First-principles data

- amorphous In-Ga-Zn-O (In:Ga:Zn = 2:3:1), O vacancy with one H 3.0 Å away (charge 0; as H on metal; the missing O was bonded to 2 Ga and 1 Zn; the metals nearest to the vacant site are Zn at 2.1 Å, In at 2.1 Å, In at 2.5 Å, Ga at 3.2 Å and Ga at 3.6 Å): HSE (remark: not checked against measurements; a learned potential made the glass) relative energy E_rel (zero at the mean of the two neighboring charge states, positive for a never-stable form) 0.81 eV
- amorphous In-Ga-Zn-O (In:Ga:Zn = 1:2:1), O vacancy (charge +1; the missing O was bonded to 3 Ga; nearest metals Ga at 1.8 Å, Ga at 1.9 Å, Ga at 2.2 Å, Zn at 2.8 Å and Ga at 3.5 Å): HSE (remark: not checked against measurements; a learned potential made the glass) relative energy E_rel (zero at the mean of the two neighboring charge states, positive for a never-stable form) 1.09 eV
- amorphous gallium zinc oxide with an atomic Ga:Zn ratio of 5:1, O vacancy with two H 2.3 and 2.4 Å away (charge +1; as H2; the missing O was bonded to 3 Ga; the metals nearest to the vacant site are Ga at 1.7 Å, Ga at 2.6 Å, Ga at 2.8 Å, Ga at 2.9 Å and Ga at 3.4 Å): HSE (remark: not checked against measurements; a learned potential made the glass) relative energy E_rel (zero at the mean of the two neighboring charge states, positive for a never-stable form) 1.34 eV
- a-InGaZnO₄ (cooling rate 3 K/ps), interstitial H (charge 0; as H on metal; nearest metals Zn at 1.8 Å, Ga at 2.2 Å, Zn at 2.4 Å, Zn at 2.6 Å and Ga at 2.7 Å): HSE (remark: not checked against measurements; a learned potential made the glass) energy relative to the average of the two neighboring charge states, positive if this configuration is never stable, with only the hydride counted at -1 2.01 eV